formula & symmetry & case & theory & remark & result \\
\hline
Si2GeN4 & P21/m & - & LDA & - & a-axis length 7.691 Å; cell parameter along the b axis 2.946 Å; unit-cell edge length c 7.721 Å; calculated density 4.036 g cm⁻³; average nearest-neighbor distance ⟨dNN⟩ 1.737 Å; conventional unit cell angle β 119.6 degrees \\
TiAl & P-3m1 & Nb incorporated on the Ti sublattice, sublattice concentration 1/18 & r²SCAN & - & density of states within about 0.4 eV of the Fermi energy 0.746 states/eV per atom \\
PtIrGeSi & Pmn2_1 & (100) surface, 3.6 Å slab & PBE & doubtful: it includes the strain energy of another functional's geometry & surface energy per unit area 1.11 J m⁻² \\
TiSnSe2Te2 & Pm & neutral Sn-on-Ti antisite defect, cell size N_atoms = 24 & TPSS & - & density of states within about 0.4 eV of the Fermi energy 0.407 states/eV per atom \\